At the HSE06 level, a vanadium dopant on a B site in c-BN shows a closest vanadium–nitrogen distance, charge state +2 of 1.74 Å, a displacement of V from the lattice site in charge state +2 of 0.02 Å, a closest vanadium–nitrogen distance, charge state +1 of 1.77 Å, a displacement of V from the lattice site in charge state +1 of 0.02 Å, a closest vanadium–nitrogen distance, charge state 0 of 1.81 Å and a displacement of V from the lattice site in charge state 0 of 0.01 Å.